DFT results

Within DFT-r2SCAN, Li3TlP in P-3m1 is found to have a highest vibration at Γ, without the longitudinal shift of 506 cm⁻¹, a lowest optical vibration of 15 cm⁻¹ and a root-mean-square frequency of the vibrations of 285 cm⁻¹.

PtAlSi in Pnma was studied in DFT-r2SCAN, where its share of sunlight that a flat surface absorbs equals 43 %, its plasmonic quality −ε1/ε2 at 633 nm equals 0.00, its reflectance at 633 nm equals 45 % and its transmittance of daylight through a film 10 nm thick equals 30 %.

Within DFT-r2SCAN, ordered Rb₀.₅Li₀.₅CdBi in P-3m1 (temperature: 300, doping: 20) is found to have a calculated band gap with spin-orbit coupling, negative for an overlap of 0.04 eV.

ScTiN2 in I41/amd was studied in DFT-r2SCAN, where its width of the clear window above the lowest plasmon equals 0.04 eV, its width of the hyperbolic range of photon energy equals 0.00 eV, its chroma C* equals 16, its lightness L* equals 45, its redness a* equals 10 and its yellowness b* equals -12.

ordered Sc₀.₅Ga₀.₅N in P3m1 was studied in r2SCAN+rVV10, where its hole mass in the heaviest direction equals 1.54 mₑ, its holes' distance to the next band at their edge equals 0.00 eV, its electrons' least distance to the next band, among the states near their edge equals 1.63 eV, its holes' least distance to the next band, among the states near their edge equals 0.00 eV and its limited density-of-states mass of the electrons equals 2.00 mₑ.

Rb2AgSbI6 in R-3 was studied in DFT-HSE06, where its calculated least direct gap equals 2.29 eV.

SrNiSi₃ in I4mm was studied in phonons alone in r2SCAN, at 300 K, where its mean free path of electrons at 300 K in r2SCAN equals 8.3 nm.

pyrite-type MgSe₂ was studied in DFT-r2SCAN, where its volume equals 22.6 Å³ per atom.

Within DFT-r2SCAN, AcPtAu in P-6m2 is found to have a volume of 25.4 Å³ per atom.

Within r2SCAN+rVV10, LiBaBi in P4/nmm is found to have a net moment of 0.00 μB per atom.

Pt₅InSi in P4/mmm was studied in DFT-r2SCAN, where its phonon-limited resistivity at 300 K along the best direction equals 14.53 μΩ cm, its ratio of the highest to the lowest resistivity by direction equals 1.28, its phonon-limited resistivity at 77 K by Ziman's formula in r2SCAN equals 3.12 μΩ cm, its rise of the phonon-limited resistivity with temperature at 300 K in r2SCAN equals 0.35 % per K, its Drude lifetime of the electrons at 300 K in r2SCAN equals 14.6 fs and its plasma energy in r2SCAN equals 4.62 eV.

Zn2P2Se6 in C2/m was studied in r2SCAN+rVV10, where its hole mass in the heaviest direction equals 4.08 mₑ, its holes' distance to the next band at their edge equals 0.68 eV, its electrons' least distance to the next band, among the states near their edge equals 0.89 eV, its holes' least distance to the next band, among the states near their edge equals 0.40 eV, its distance from the electrons' edge to the other spin's equals 0.00 eV and its distance from the holes' edge to the other spin's equals 0.00 eV.